First-principles data

compound	symmetry	method	remark	result
SSn	Pnma	HSE06+D3	with a line 81% as strong at 187 cm⁻¹	HSE06 frequency of the most intense IR mode 150 cm⁻¹
F2GeO	C2/c	HSE06 hybrid DFT	with a line 87% as strong at 142 cm⁻¹	HSE06 frequency of the most intense IR mode 972 cm⁻¹
Li2LaGaS4	I-42m	HSE06 hybrid DFT	with a line 84% as strong at 398 cm⁻¹	HSE06 frequency of the most intense IR mode 357 cm⁻¹
AlHS	R3m	HSE06+D3	with a line 89% as strong at 509 cm⁻¹	HSE06 frequency of the most intense IR mode 401 cm⁻¹
OsS2	Pnnm	HSE06 hybrid DFT	with a line 82% as strong at 380 cm⁻¹	HSE06 frequency of the most intense IR mode 334 cm⁻¹
SSeSi	Pna2_1	HSE06+D3	-	HSE06 frequency of the most intense IR mode 467 cm⁻¹; integrated molar absorption coefficient of the strongest IR line at the HSE06 level 616 km/mol per formula unit; total IR intensity per unit volume (HSE06) 13.81 km/mol per Å³; fraction of the total IR intensity in the strongest line (HSE06) 60 %; HSE06 maximum zone-center phonon frequency without the non-analytical term correction 618 cm⁻¹
pyrite-type MgSe2	-	HSE06 hybrid DFT	with a line 86% as strong at 246 cm⁻¹	HSE06 frequency of the most intense IR mode 233 cm⁻¹
Sr3SnS4	R-3m	HSE06 hybrid DFT	with a line 80% as strong at 184 cm⁻¹	HSE06 frequency of the most intense IR mode 145 cm⁻¹
orthorhombic CuGeO3	Pmma	HSE06 hybrid DFT	relaxed again to an a axis 10% longer than its try's, with a line 98% as strong at 768 cm⁻¹	HSE06 frequency of the most intense IR mode 530 cm⁻¹
orthorhombic LiO2	-	HSE06 hybrid DFT	with a line 87% as strong at 406 cm⁻¹	HSE06 frequency of the most intense IR mode 295 cm⁻¹